DFT results

crystal & space group & system & theory & result \\
\hline
EuCr2Os4Si2 & I4/mmm & - & r²SCAN & calculated energy band gap 0.00 eV \\
CdNi(CN)4 & I4/mmm & - & r²SCAN & ΔE_f 0.31 eV per atom \\
LuAu2 & I4/mmm & - & PBE & mass per unit volume 15.50 g/cm³; energy above the lowest-energy combination of other phases -95 meV atom⁻¹; atomization energy per atom 4.28 eV per atom; electronic DOS g(E_F) 0.33 per eV per atom \\
MgV2Mo & Fm-3m & - & r²SCAN & ΔE_f 0.17 eV per atom \\
RbAgO & I4/mmm & - & PBE & mass per unit volume 4.53 g/cm³; energy above the lowest-energy combination of other phases -94 meV atom⁻¹; atomization energy per atom 2.92 eV per atom \\
Co2TeO6 & P4_2/mnm & - & r2SCAN+U+rVV10 & magnetic moment 0.00 Bohr magnetons per atom \\
CoBe2Zn2 & I4/mmm & - & r²SCAN & ΔE_f -0.09 eV per atom \\
Li2Mn4CdP4 & Pmm2 & transition: Curie & r2SCAN linear response, mean field & linear-response mean-field estimate of the Curie point 1169 K \\
NaNiCoF6 & Pc & - & r²SCAN & atomization energy per atom 4.13 eV per atom \\
MgGe2F6 & C2/c & - & a learned potential, Reuss's bound at 300 K, on a structure that the potential relaxed and DFT didn't & Reuss-averaged bulk modulus B_R at 300 K (ML potential) 7.3 GPa \\
PrRuSi2 & P21/m & - & r²SCAN & ΔE_f -0.88 eV per atom \\
Li2Y3CuGe3 & Amm2 & - & PBEsol, from the elastic constants & compressional wave speed in the polycrystal 5.20 km/s; polycrystalline shear wave velocity v_s 3.17 km/s; Θ_D (elastic) 387 K \\
Re2I3Cl5 & P2/c & - & r2SCAN+rVV10 & mass per unit volume 5.39 g/cm³; atomization energy per atom 3.25 eV per atom \\
ScFeSb & Pnma & - & r²SCAN & ΔE_f -0.50 eV per atom \\
Ta2W & Fd-3m & - & PBE & mass per unit volume 16.69 g/cm³; energy above the lowest-energy combination of other phases 435 meV atom⁻¹; atomization energy per atom 7.83 eV per atom; electronic DOS g(E_F) 0.53 per eV per atom \\
PbC4F2 & P-1 & - & r2SCAN+rVV10 & mass per unit volume 5.60 g/cm³; energy above the lowest-energy combination of other phases 30 meV atom⁻¹; atomization energy per atom 6.18 eV per atom; electronic DOS g(E_F) 0.00 per eV per atom \\